{"compound": "Ag_Ni at the Σ3 (111)[11̄0] STGB in CsCl-type NiAl", "system": "Ni substitutional site, 2.6 Å off the boundary plane, 1 solute/0.57 nm²", "method": "r2SCAN", "remark": "not checked against measurements", "segregation energy from a substitutional site in bulk NiAl (negative if bound) [eV]": -0.13}